Computed values

| crystal | space group | case | method | result |
|---|---|---|---|---|
| ordered Sc₀.₈In₀.₂N | I4/mmm | - | PET-MAD-S 1.6+D3(BJ) (machine-learned potential) | wavenumber of the lowest-lying optical phonon at the Brillouin zone centre (negative if imaginary) 119.7 cm-1 |
| Ge1 Hf1 O8 Ti2 | Pmm2 | -1% equibiaxial strain in (001) | rVV10 | hole effective mass (harmonic mean over directions) 2.229 m0; energy relative to the unstrained structure 2.570 meV per atom; average in-plane normal stress (+ tensile, − compressive) -3.558 GPa |